[r2SCAN] Si: silicon with 5 H added, structure dc1624: energy relative to the initial configuration = -1.35 eV